| Formula | Case | Theory | Remark | Magnetic moment of the Mn solute [μB] |
|---|---|---|---|---|
| Mn substituting for Al at the Σ3 (111)[1-10] symmetric tilt grain boundary in CsCl-type NiAl | 7.04 solute atoms per nm² | DFT (LDA) | - | 3.29 |
| hcp Ru (10-11)[1-210] symmetrical tilt grain boundary containing Mn | substituting for Ru, 7.6 solute atoms per nm² | DFT-PBEsol | the functionals differ on the solute's moment | 1.03 |
| Mn-decorated Σ13 [-111](431) symmetrical tilt boundary in fcc copper | substituting for Cu, 3.07 solute atoms per nm² | DFT (LDA) | - | 3.75 |
| Σ5 (310) symmetric tilt grain boundary about the [001] axis in L12 Al3Sc, with Mn substituting for Sc | 0.95 solute atoms per nm² | DFT-PBEsol | - | 2.90 |
| Mn_Mo at the (112)[1-10] STGB in C11b MoSi2 | 4.89 solute atoms per nm² | DFT (LDA) | the functionals differ on the solute's moment | 0.00 |
| θ-CuAl2 (101)[010] STGB containing Mn substituted for Al | 4.34 solute atoms per nm² | DFT (LDA) | a lower structure of the clean boundary exists | 3.31 |
| Mn substituting for Ru at the Σ3 (111)[1-10] symmetric tilt grain boundary in CsCl-type RuAl | 6.49 solute atoms per nm² | DFT (LDA) | - | 2.45 |
| Mn at the Σ5 symmetric tilt GB in bcc Mo with boundary plane (310) and tilt axis [001] | substituting for Mo, 3.19 solute atoms per nm² | DFT-r2SCAN | the functionals differ on the solute's moment | 3.14 |
| Mn substituting for Si at the (011) twin boundary in C54 TiSi2 | 0.88 solute atoms per nm², with a the shortest axis and c the longest | DFT-PBEsol | the functionals differ on the solute's moment | 1.87 |
| Mn at the Σ11 STGB (boundary plane (113), tilt axis [1-10]) in fcc Rh | substituting for Rh, 2.78 solute atoms per nm² | DFT (LDA) | - | 2.77 |